Computed values

Calculations on a shorted capacitor of wurtzite Al0.67Sc0.33N (0001) on Pt(111) and under Al(111) (8 cation planes thick, ordered alloy with zigzag chains of the rarer cation, fcc Pt and fcc Al strained to fit the film, abrupt single-domain model, polarized toward the top interface) with LDA on r2SCAN+rVV10 geometries (remark: the same calculation in HSE06 missed its lab check) yield a conduction-band offset from the electrode Fermi level (P away from the interface) of 1.39 eV, a φBn at the interface where P points from the film into the electrode of 0.68 eV, a depth of the valence-band maximum below the electrode Fermi level (P away from the interface) of 1.18 eV and a p-type SBH (polarization into the interface) of 1.89 eV.
Calculations on Sr adatom on substrate-free graphene with a V2 (divacancy) defect with r2SCAN+rVV10 (remark: this method missed its lab check) yield a binding energy at the global-minimum site with respect to the free atom, positive if bound of 3.33 eV, a transition-state energy for penetration relative to the free atom of 1.22 eV, a most favorable site energy measured from bulk strontium of -1.35 eV, a transition-state energy for passing through the sheet, relative to bulk Sr of 3.20 eV, an energy of the most strongly bound site measured from the adatom state on the pristine sheet of -2.08 eV and a relative energy of the pass-through transition state (zero: adatom on pristine sheet) of 2.48 eV.
With optB88-vdW//r2SCAN+rVV10, we obtain for the reaction [C4H10O3Si]H* + Ru(EtCp)2 → [C4H10O3Si]Ru(EtCp)* + EtCpH (Ru(EtCp)2 = bis(ethylcyclopentadienyl)ruthenium) at a full inhibitor layer of butyltrihydroxysilane (bound by Si(nBu)(OH)3 + NH2* → SiC4H11O3* + NH3; 3.4 per nm²) on a-Si₃N₄ with an areal density of 4.3 per nm² for NH₂ and 4.3 per nm² for NH (supercell area of 1.16 nm²) (remark: not checked against measurements; its edge-sharing tetrahedra may be unusually reactive; one patch of a glass that a learned potential made; the slab has a lower form) a ΔETS (vs. separated reactants) of 1.81 eV, an Ea from the adsorbed state of 3.05 eV, an adsorbed-product state energy with respect to the isolated reactants of 1.09 eV and a ΔEr for non-interacting reactants going to non-interacting products of 1.90 eV.
With r2SCAN+rVV10 with HSE06 band edges, we obtain for gold on the cadmium site in CdTe (Δμi = 0 for all elements, relative to the elemental phases) (remark: not checked against measurements) a defect formation energy E^f for a mid-gap Fermi level of 1.65 eV and an equilibrium charge state for a mid-gap Fermi level of -1 e.
Calculations on a surface O atom (bonded to 2 Al, and to Mo of the adsorbate; 0.1 Å below the adsorbate-free surface's top heavy atom; one of 2 alike) beside the adsorbed product of the step O-H* + O-MoF5* → (O)2MoF4* + HF (earlier: MoF6 binds at O-H and loses F as HF) on hydroxylated α-Al₂O₃(0001) termination with 15.3 μ-OH/nm² (adsorbate coverage of 0.73 per nm²) with PBEsol ΔSCF on r2SCAN+rVV10 geometries (remark: its lab check passed, but had no case like this; the product may have lower forms) yield an EB(O 1s) (adsorbate-free surface E_vac = 0, calibrated to one experimental line) of 534.76 eV and an O 1s CLS relative to the substrate component of 0.42 eV.
With DFT-LDA, we obtain for TiO₂:Ga (rutile, 2 Ga_Ti + 1 V_O in 8 f.u.) (lowest-energy configuration found, (101) film coherently strained to SnO₂, space group P1, ideal rutile axes) (remark: not checked against measurements; for one orientation of the dopants; the cell is polar, so this may be a frozen ferroelectric's response; undoped rutile TiO2 comes out much too soft; includes local shifts around the defects) an ionic contribution to the polarization based on formal charges of 21.9 μC/cm².
Calculations on Mo_Si-V_Si pair in Mo₅Si₃ in I4/mcm, tetragonal with r2SCAN meta-GGA (remark: not checked against measurements) yield a pressure derivative of the migration enthalpy, ∂Hm/∂p, for hops along c of 7.9 Å^3, an effective attempt frequency from the Vineyard formula, c direction of 2.3 THz and an unstable-mode frequency (magnitude) at the saddle point for diffusion along [001] of 6.9 THz.
Calculations on a Si atom (in C3H9Si; bonded to 3 C, and to O of the surface) of reacted SiMe3Cl (split into C3H9Si (on O) and Cl (on Zr)) on hydroxylated monoclinic ZrO₂(-111) surface (4.5 bridging OH/nm²) (adsorbate coverage of 0.75 per nm²) with HSE06 ΔSCF on r2SCAN+rVV10 geometries (remark: its lab check passed, but had no case like this; other products may be lower) yield an EB(Si 2p3/2) (adsorbate-free surface E_vac = 0, calibrated to one experimental line) of 106.05 eV.
Calculations on adsorbed Si₂Cl₆ on Si-terminated NbSi₂(10-12) with detailed balance with unit sticking on optB88-vdW//rev-vdW-DF2 (remark: the same calculation in rev-vdW-DF2 missed its lab check on binding energies) yield a common logarithm of the desorption rate coefficient k_des in s⁻¹ at 200 °C of 10.6, a common logarithm of the desorption rate coefficient k_des in s⁻¹ at 300 °C of 11.6 and a common logarithm of the desorption rate coefficient k_des in s⁻¹ at 400 °C of 12.3.
With r2SCAN ΔSCF on r2SCAN+rVV10 geometries, we obtain for a surface S atom (bonded to 2 H and Zn; donating 2 H bonds to S; 0.1 Å below the surface's top heavy atom; one of 4 alike) of zinc-blende ZnS(110), with one H2S for each top Zn, a third of them split into SH and H (remark: its lab check passed, but had no case like this; the surface is metastable, as it has a lower form) a binding energy Eb of the sulfur 2p3/2 level with respect to the vacuum level on a scale anchored to one measured peak of 168.48 eV, a S 2p3/2 CLS relative to the substrate component of 2.11 eV, a S 2p3/2 CLS in the initial-state approximation, relative to the substrate peak of 1.22 eV and a final-state (screening) contribution to the S 2p3/2 binding energy shift from the substrate line of 0.89 eV.
Calculations on the aqueous oxidation of the Si-H bond of Si(SiH3)(CH3)(OH)-H (a cluster model of silicon with carbon) by peracetic acid (with 3 extra water molecules treated explicitly, 1 mol L⁻¹ etchant, oxidation via a multistep mechanism) with ωB97M-V/SMD//B3LYP-D4 (remark: this method missed its lab check; the change with temperature is unreliable; a lower path may exist) yield a Gibbs free energy of activation ΔG‡ at 80 °C for the greatest climb from the reactants or any previously reached minimum of 130.3 kJ/mol and a base-10 logarithm of the per-bond Eyring rate in s⁻¹ at 80 °C and an etchant concentration of 1 mol L⁻¹ of -6.4.
With ωB97M-V/C-PCM//B3LYP-D4, we obtain for the rupture of the Si–N linkage of Si(NH₂)₂F–NHSiH₃ (a molecular model of silicon nitride) by HF and H₃O⁺ acting together in water (associative route in 1 M pre-associated etchant with 3 extra explicit solvent waters) (remark: this method missed its lab check; probably overstates the barrier, as another protonated group would leave first; ωB97M-V's Si-N barriers are far below those from measured etch rates) a Gibbs free energy of activation ΔG‡ at 25 °C for the greatest climb from the reactants or any previously reached minimum of 33.4 kJ/mol and a decadic logarithm of the Eyring–Polanyi rate per bond in s⁻¹ at 25 °C with the pre-formed etchant complex at 1 mol dm⁻³ of 6.9.
With harmonic transition-state theory on RPBE//rev-vdW-DF2, we obtain for the reaction HBr* + O* → OH* + Br* on Si-terminated hexagonal MoSi2(10-11) (remark: the surface itself rearranges) a log10 of the site-normalized backward rate constant in s⁻¹ at unit coverages, 300 °C of 4.1.
Calculations on MeSO3H adsorbed on bare RuO2(110) (coverage 0.85 per nm², reacted: split into CH3SO3 (on Ru) and H (on O), 1 O-H bond opened) with r2SCAN+rVV10 (remark: the slab's magnetism is unchecked; the slab's magnetism is probably much exaggerated) yield an adsorbate Bader charge (all original atoms) of 0.02 e, a Δφ upon adsorption of -0.44 eV and an adsorbate spin magnetic moment from Hirshfeld partitioning (absolute value) of 0.08 μ_B.
With B2GP-PLYP-D3(BJ)//ωB97X-D3(BJ), we obtain for the gas-phase dissociative ionization e⁻ + FeBr2(CO)2 → FeBr(CO)2 + Br⁺ + 2 e⁻ (remark: not checked against measurements; a ground state's spin is unsure; spin-contaminated) a thermodynamic threshold energy at 0 K of 14.42 eV.
Calculations on MoOCl4 adsorbed on a full inhibitor layer of pyridine (bound by pyridine → C5H4N* + ½ H2; 4.7 per nm²), less one molecule per cell, on bare W(110) surface (supercell area of 1.48 nm²) with transition-state theory on optB88-vdW//r2SCAN+rVV10 (remark: not checked against measurements; the inhibitors move aside, over an unknown barrier; with estimated vibrations) yield an Arrhenius desorption activation energy of the intact molecule at 400 °C of 2.19 eV, a base-10 logarithm of the rate constant for desorption of the intact molecule in s⁻¹ at 250 °C of -3.2, a base-10 logarithm of the rate constant for desorption of the intact molecule in s⁻¹ at 400 °C of 1.6 and a base-10 logarithm of the rate constant for desorption of the intact molecule in s⁻¹ at 550 °C of 4.5.